Simulation summary

Q: What does transition-state theory on r2SCAN+rVV10 with PBEsol's prefactor give for a single Bi adatom at a B step (with a triangular microfacet) of Hf(0001) (remark: this method missed its lab check on barriers; the slab's magnetism may be an artefact)?
A: The rate per path of hopping along the step's foot (25 °C) is 380000 s⁻¹, the rate per path of hopping along the step's foot (100 °C) is 7.9e+06 s⁻¹, the rate per path of hopping along the step's foot (250 °C) is 2.5e+08 s⁻¹ and the rate per path of hopping along the step's foot (400 °C) is 1.7e+09 s⁻¹.

Q: What does transition-state theory on RPBE with PBEsol's prefactor give for a lone Mo adatom on stepped Pd(111) at the B step (triangular microfacet) (remark: the same calculation in r2SCAN+rVV10 missed its lab check on barriers; the adatom is metastable, as it's lower once it enters or rearranges the surface; functionals disagree on its spin; the slab's magnetism may be an artefact; the prefactor is assumed, and may be tenfold off)?
A: The rate per path of hopping along the step's foot (25 °C) is 1.1e+09 s⁻¹, the rate per path of hopping along the step's foot (100 °C) is 5.9e+09 s⁻¹, the rate per path of hopping along the step's foot (250 °C) is 3.9e+10 s⁻¹ and the rate per path of hopping along the step's foot (400 °C) is 1.1e+11 s⁻¹.

Task: estimate the transition-state theory on PBEsol with r2SCAN+rVV10's prefactor result for a single molybdenum adatom at an A-type step, with its square microfacet, on Al(111) (remark: the same calculation in r2SCAN+rVV10 missed its lab check on barriers; a lower site may have been missed; the adatom is metastable, as it's lower once it enters or rearranges the surface).
Answer: rate per path of hopping along the step's foot (25 °C) 1300 s⁻¹, rate per path of hopping along the step's foot (100 °C) 110000 s⁻¹, rate per path of hopping along the step's foot (250 °C) 1.7e+07 s⁻¹ and rate per path of hopping along the step's foot (400 °C) 2.9e+08 s⁻¹

Q: What does transition-state theory on PBEsol give for a single Mn adatom at a close-packed step on the Rh(100) surface (remark: the same calculation in r2SCAN+rVV10 missed its lab check on barriers)?
A: The rate per path of hopping along the step's foot (25 °C) is 3900 s⁻¹, the rate per path of hopping along the step's foot (100 °C) is 260000 s⁻¹, the rate per path of hopping along the step's foot (250 °C) is 3e+07 s⁻¹ and the rate per path of hopping along the step's foot (400 °C) is 4.3e+08 s⁻¹.